{"formula": "α-cristobalite SiO2(101) with 4.9 single silanols per nm²", "case": "C atom (in a molecule with no bond to the surface; bonded to 3 H and N) of intact adsorbed MeNHNH2, coverage 0.61 per nm²", "xc": "r²SCAN+rVV10", "smallest bonded C–H distance [angstrom]": 1.09, "maximum C–H bond length [angstrom]": 1.10, "C–N bond length [angstrom]": 1.46, "vertical position with respect to the top non-H surface atom prior to adsorption [angstrom]": 2.0}